Computed values

r2SCAN meta-GGA predicts that a Ga atom (neighbours O at 1.87, 1.93, 1.96 and 2.05 Å; H at 1.63 Å; nearest metal Ga at 2.88 Å; 1.63 Å from the defect) at an O vacancy with one H 2.1 Å away (charge -1; as H on metal; the missing O was bonded to 3 Ga; the metals nearest to the vacant site are Ga at 1.5 Å, Ga at 1.7 Å, Ga at 2.5 Å, Ga at 3.5 Å and Zn at 3.5 Å) in amorphous Ga-Zn-O with Ga:Zn = 5:1 (remark: such values missed their lab check; a learned potential made the glass; metals trap two of the electrons) has a ⁷¹Ga NMR quadrupolar coupling parameter C_Q of 11.6 MHz and a η (EFG) of 0.83.

HSE06 on r²SCAN geometries gives a Ga atom (bonded to 5 O at 1.83 to 2.12 Å) in amorphous In-Ga oxide (In:Ga = 1:5) (defect-free, quenched sample 3) (remark: such values missed their lab check; a learned potential made the glass) a ⁷¹Ga NMR quadrupolar coupling parameter C_Q of -24.5 MHz.

r2SCAN meta-GGA predicts that a Ga atom (bonded to 4 O at 1.86 to 1.92 Å) in amorphous Ga-Zn-O with Ga:Zn = 1:2 (undefected host, quenched structure no. 5) (remark: such values missed their lab check; a learned potential made the glass) has a ⁷¹Ga NMR quadrupolar coupling parameter C_Q of 22.7 MHz and a η (EFG) of 0.71.

HSE06 on r²SCAN geometries gives a Ga atom (bonded to 4 O at 1.83 to 1.87 Å) (the 2nd highest in coupling of 3 such) in amorphous Ga-Zn-O with Ga:Zn = 2:1 (undefected host, quenched structure no. 4) (remark: such values missed their lab check; a learned potential made the glass) a ⁷¹Ga NMR quadrupolar coupling parameter C_Q of 11.7 MHz.

LAK on r²SCAN geometries gives a Ga atom (bonded to 4 O; to 6 O without the defect; 2.65 Å from the defect) at interstitial H (charge -1; as a hydroxyl; nearest metals Ga at 2.5 Å, In at 2.6 Å, In at 2.6 Å, Ga at 2.6 Å and In at 3.1 Å) in amorphous In-Ga-Zn oxide (In:Ga:Zn = 3:1:1) (remark: such values missed their lab check; a learned potential made the glass; metals trap two of the electrons, and in HSE06 such forms are almost never as stable as charge +1) a ⁷¹Ga NMR quadrupolar coupling parameter C_Q of -8.5 MHz.

r2SCAN meta-GGA predicts that a Ga atom (bonded to 4 O; 3.72 Å from the defect) at an O vacancy holding one H (charge +1; as H on metal; the missing O was bonded to 1 In, 1 Ga and 1 Zn; nearest metals Ga at 1.8 Å, Zn at 2.3 Å, In at 2.6 Å, Ga at 3.2 Å and Zn at 3.3 Å) in amorphous In-Ga-Zn oxide (In:Ga:Zn = 1:2:1) (remark: such values missed their lab check; a learned potential made the glass; the sign means little, as η is near 1) has a ⁷¹Ga NMR quadrupolar coupling parameter C_Q of 25.9 MHz and a η (EFG) of 0.97.

LAK on r²SCAN geometries gives a Ga atom (neighbours O at 1.89, 1.94, 1.99 and 2.00 Å; H at 1.66 Å; nearest metal Zn at 3.14 Å; 1.66 Å from the defect) at an O vacancy with one H 2.2 Å away (charge -1; as H on metal; the missing O was bonded to 2 Ga and 1 Zn; the metals nearest to the vacant site are Ga at 1.6 Å, Zn at 1.7 Å, Ga at 2.7 Å, Zn at 3.1 Å and Zn at 3.2 Å) in non-crystalline In–Ga–Zn oxide with [In]:[Ga]:[Zn] = 1:1:2 (remark: such values missed their lab check; a learned potential made the glass; metals trap two of the electrons, and in HSE06 such forms are almost never as stable as charge +1; includes a lasting rearrangement of the glass) a ⁷¹Ga NMR quadrupolar coupling parameter C_Q of -10.3 MHz and a η (EFG) of 0.76.

r2SCAN meta-GGA predicts that a Ga atom (bonded to 4 O; 3.06 Å from the defect) at interstitial H (charge -1; as H on metal; nearest metals Ga at 1.7 Å, Zn at 1.8 Å, Ga at 2.7 Å, Ga at 3.1 Å and In at 3.2 Å) in non-crystalline In–Ga–Zn oxide with [In]:[Ga]:[Zn] = 2:3:1 (remark: such values missed their lab check; a learned potential made the glass; usually not the lowest form at this charge) has a ⁷¹Ga NMR quadrupolar coupling parameter C_Q of 24.4 MHz and a η (EFG) of 0.35.

HSE06 on r²SCAN geometries predicts that a Ga atom (bonded to 4 O at 1.83 to 1.88 Å) in Ga2O3 in the amorphous phase (undefected host, quenched structure no. 8) (remark: such values missed their lab check; a learned potential made the glass) has a ⁷¹Ga NMR quadrupolar coupling parameter C_Q of -13.9 MHz.

r2SCAN meta-GGA gives a Ga atom (bonded to 5 O at 1.88 to 2.00 Å) in non-crystalline In–Ga–Zn oxide with [In]:[Ga]:[Zn] = 1:4:1 (undefected host, quenched structure no. 8) (remark: such values missed their lab check; a learned potential made the glass) a ⁷¹Ga NMR quadrupolar coupling parameter C_Q of 10.0 MHz and a η (EFG) of 0.10.

HSE06 on r²SCAN geometries gives a Ga atom (bonded to 4 O at 1.82 to 1.88 Å) (the higher in coupling of 2 such) in amorphous In-Ga-O with In:Ga = 1:2 (undefected host, quenched structure no. 8) (remark: such values missed their lab check; a learned potential made the glass) a ⁷¹Ga NMR quadrupolar coupling parameter C_Q of 14.1 MHz.

HSE06 on r²SCAN geometries gives a Ga atom (bonded to 4 O at 1.84 to 1.93 Å) in amorphous In-Ga-Zn oxide (In:Ga:Zn = 3:2:1) (defect-free, quenched sample 8) (remark: such values missed their lab check; a learned potential made the glass) a ⁷¹Ga NMR quadrupolar coupling parameter C_Q of 8.6 MHz.

r2SCAN meta-GGA predicts that a Ga atom (bonded to 4 O; 3.22 Å from the defect) at interstitial H (charge -1; as H on metal; nearest metals Zn at 1.6 Å, Ga at 1.7 Å, Zn at 3.0 Å, Ga at 3.2 Å and In at 3.3 Å) in amorphous InGaZnO4 (cooled at 3 K/ps) (remark: such values missed their lab check; a learned potential made the glass; usually not the lowest form at this charge) has a ⁷¹Ga NMR quadrupolar coupling parameter C_Q of -19.6 MHz and a η (EFG) of 0.78.

HSE06 on r²SCAN geometries gives a Ga atom (neighbours O at 1.84, 1.85 and 1.87 Å; H at 1.59 Å; nearest metal Ga at 3.27 Å; 1.59 Å from the defect) at an O vacancy holding one H (charge +1; as H on metal; the missing O was bonded to 2 In and 1 Ga; nearest metals Ga at 1.7 Å, In at 2.4 Å, In at 2.6 Å, In at 3.3 Å and In at 3.6 Å) in non-crystalline In–Ga–Zn oxide with [In]:[Ga]:[Zn] = 4:1:1 (remark: such values missed their lab check; a learned potential made the glass; the sign means little, as η is near 1) a ⁷¹Ga NMR quadrupolar coupling parameter C_Q of 9.2 MHz and a η (EFG) of 0.97.

HSE06 on r²SCAN geometries predicts that a Ga atom (bonded to 4 O; 3.46 Å from the defect) at an O vacancy (charge 0; the missing O was bonded to 2 Ga and 1 Zn; nearest metals Ga at 1.6 Å, Zn at 1.7 Å, Ga at 2.8 Å, Zn at 3.0 Å and Ga at 3.2 Å) in amorphous Ga-Zn-O with Ga:Zn = 1:1 (remark: such values missed their lab check; a learned potential made the glass) has a ⁷¹Ga NMR quadrupolar coupling parameter C_Q of 17.5 MHz.

HSE06 on r²SCAN geometries predicts that a Ga atom (bonded to 5 O; 2.72 Å from the defect) at an O vacancy with one H 2.1 Å away (charge -1; as H on metal; the missing O was bonded to 2 Ga and 1 Zn; the metals nearest to the vacant site are Ga at 1.6 Å, Zn at 1.9 Å, Ga at 1.9 Å, Ga at 2.7 Å and Zn at 3.4 Å) in non-crystalline In–Ga–Zn oxide with [In]:[Ga]:[Zn] = 2:1:1 (remark: such values missed their lab check; a learned potential made the glass; it may ionize in a larger cell; metals trap two of the electrons, and in HSE06 such forms are almost never as stable as charge +1) has a ⁷¹Ga NMR quadrupolar coupling parameter C_Q of 9.5 MHz.

r2SCAN meta-GGA predicts that a Ga atom (bonded to 5 O; 3.66 Å from the defect) at interstitial H (charge -1; as H on metal; nearest metals In at 1.8 Å, In at 2.2 Å, Ga at 2.7 Å, Zn at 2.8 Å and Ga at 2.9 Å) in non-crystalline In–Ga–Zn oxide with [In]:[Ga]:[Zn] = 2:1:2 (remark: such values missed their lab check; a learned potential made the glass; usually not the lowest form at this charge) has a ⁷¹Ga NMR quadrupolar coupling parameter C_Q of 9.9 MHz and a η (EFG) of 0.70.

r2SCAN meta-GGA gives a Ga atom (bonded to 4 O; to 5 O without the defect; 3.35 Å from the defect) at interstitial H (charge -1; as H on metal; nearest metals Zn at 1.7 Å, Zn at 1.7 Å, Ga at 2.9 Å, Zn at 3.1 Å and Ga at 3.4 Å) in non-crystalline In–Ga–Zn oxide with [In]:[Ga]:[Zn] = 1:3:6 (remark: such values missed their lab check; a learned potential made the glass; usually not the lowest form at this charge; the sign means little, as η is near 1) a ⁷¹Ga NMR quadrupolar coupling parameter C_Q of -27.7 MHz and a η (EFG) of 0.95.

r2SCAN meta-GGA predicts that a Ga atom (neighbours O at 1.83, 1.84, 1.89 and 1.90 Å; nearest metal Zn at 2.78 Å; 2.92 Å from the defect) at an O vacancy (charge +2; the missing O was bonded to 1 Ga and 2 Zn; nearest metals Zn at 1.8 Å, Zn at 1.8 Å, Ga at 2.9 Å, Zn at 3.1 Å and Zn at 3.5 Å) in amorphous Ga-Zn-O with Ga:Zn = 1:5 (remark: such values missed their lab check; a learned potential made the glass) has a ⁷¹Ga NMR quadrupolar coupling parameter C_Q of 23.7 MHz and a η (EFG) of 0.64.

LAK on r²SCAN geometries gives a Ga atom (bonded to 4 O; to 5 O without the defect; 2.43 Å from the defect) at interstitial H (charge -1; as a hydroxyl; nearest metals Ga at 2.4 Å, In at 2.5 Å, In at 2.6 Å, In at 2.6 Å and In at 2.9 Å) in amorphous In-Ga-O with In:Ga = 2:1 (remark: such values missed their lab check; a learned potential made the glass; it may ionize in a larger cell; metals trap two of the electrons, and in HSE06 such forms are almost never as stable as charge +1) a ⁷¹Ga NMR quadrupolar coupling parameter C_Q of -22.8 MHz.